{"compound": "CrB-type CaSi", "system": "-1% [100] uniaxial strain", "method": "SevenNet-0 (machine-learned potential)", "strain energy E_s [meV atom⁻¹]": 0.509, "uniaxial stress σ (positive in tension) [GPa]": -0.689}
{"compound": "wurtzite GaN", "system": "+4.5% shear, axes [1-100] and [11-20]", "method": "PBEsol", "strain energy E_s [meV atom⁻¹]": 7.834, "σ_shear [GPa]": 4.903}
{"compound": "alpha-AgGaO2", "system": "-1% [0001] uniaxial strain", "method": "r2SCAN+D4", "strain energy E_s [meV atom⁻¹]": 1.780, "uniaxial stress σ (positive in tension) [GPa]": -4.396}
{"compound": "monoclinic beryllium zinc selenide BeZn3Se4", "space_group": "Pm", "system": "+2.4% equibiaxial strain in (010), other strain components zero", "method": "PBEsol", "strain energy E_s [meV atom⁻¹]": 11.62, "mean in-plane stress σ_∥ (positive = tensile) [GPa]": 3.528}